First-principles data

When C at the coincidence interface of Cu(111) with W(110) (most stable interstitial site, one solute atom per 1.11 nm², matched at 10:8 surface cells, rotated by 5.3°, W strained by -0.3% and -2.3%) is calculated with r2SCAN (remark: not checked against measurements; an idealized interface, with no sites tried inside the W), the segregation energy relative to an interstitial site in bulk Cu (negative = favorable segregation) is -1.92 eV.